Computed values

Compound, Symmetry, System, Method, Remark, Result, experiment
AgCuHgGeS4, I-4, -, DFT (r2SCAN), doubtful, Tr(κ_L)/3 at 300 K 0.989 W/(m·K); lattice thermal conductivity κ_L along c at 300 K 0.733 W/(m·K); average lattice thermal conductivity of the isotopically pure crystal at 300 K 0.992 W/(m·K), -
CuSi, Immm, -, MACE-MPA-0 (machine-learned potential), -, formation energy from the elements 0.04 eV/atom, -
HfTaNi4Si4, Cmmm, at 5 GPa, r²SCAN+rVV10, -, atomic volume 12.6 Å3/atom, -
davemaoite (calcium metasilicate), Pm-3m, -1% uniaxial strain along [001], DFT-PBEsol, -, "lowest ω_opt(Γ) (< 0 if imaginary) 220.4 cm-1; relative permittivity ε_r (electronic contribution, averaged over directions) 3.826; directionally averaged long-wavelength refractive index 1.956; refractive index difference n_e − n_o -0.005", "unstrained CaSiO3 (wollastonite, P-1): size of the birefringence 0.014 (single crystal, at 589 nm); unstrained CaSiO3 (wollastonite, triclinic, P-1): refractive index 1.63 (at 589 nm, mean index)"